| crystal | symmetry | method | crystallographic density Dx [g/cc] | ⟨dNN⟩ [Å] | a-axis length [Å] | b [Å] | c [Å] | avg. distance from Ir to its 8 NNs [Å] |
|---|---|---|---|---|---|---|---|---|
| Sc6Ru4Ir | Imm2, #44 | r²SCAN | 7.390 | 2.721 | 4.544 | 6.365 | 13.46 | 2.770 |